Computed values

PET-OMAD-S (machine-learned potential) run on orthorhombic ordered NaMg₀.₅Zn₀.₅Sb₀.₅As₀.₅ [#25] finished: highest zone-center phonon frequency of the computed cell = 261.3 1/cm
HSE06 run on rhombohedral ordered NiZr₀.₅Ti₀.₅O₃ [#146] finished: highest zone-center phonon frequency of the computed cell = 700.5 1/cm, maximum atom-resolved spin moment = 1.748 μB, enthalpy of mixing ΔH_mix from the R-3 end members NiTiO₃ and NiZrO₃ = 0.775 meV atom⁻¹
r2SCAN run on monoclinic Cd₃PbSe₃S [#8] finished: highest zone-center phonon frequency of the computed cell = 273.6 1/cm, enthalpy of mixing ΔH_mix from the I-42m end members PbCd₃Se₄ and PbCd₃S₄ = -1.806 meV atom⁻¹
MACE-MPA-0+D3(BJ) (machine-learned potential) run on tetragonal SiS₂ [#137] finished: highest zone-center phonon frequency of the computed cell = 585.2 1/cm